{"compound": "BHOC(CF3)(CHC(CF3)(O))_ad → hfac_ad + BH_ad at the ruthenium (0001) surface", "system": "hfac: hexafluoroacetylacetonate", "method": "rev-vdW-DF2", "remark": "not checked against measurements", "reaction energy (each species adsorbed separately) [eV]": 0.56}
{"compound": "the reaction Al(CH3)I2* → AlI2* + CH3* on Mo(111)", "method": "optB88-vdW//rev-vdW-DF2", "remark": "this method puts whole depositions too far uphill", "reaction energy (each species adsorbed separately) [eV]": 0.05}
{"compound": "CCCC(ads) → 2 C2(ads) on Al3Ti(110) with Al termination", "method": "RPBE//rev-vdW-DF2", "remark": "not checked against measurements", "reaction energy (each species adsorbed separately) [eV]": 0.03}
{"compound": "reaction Ti(N(CH3)2)2Cl2* + H* → Ti(N(CH3)2)Cl2* + HN(CH3)2* on Al-terminated γ-TiAl(110)", "method": "optB88-vdW//rev-vdW-DF2", "remark": "this method puts whole depositions too far uphill", "reaction energy (each species adsorbed separately) [eV]": 0.47}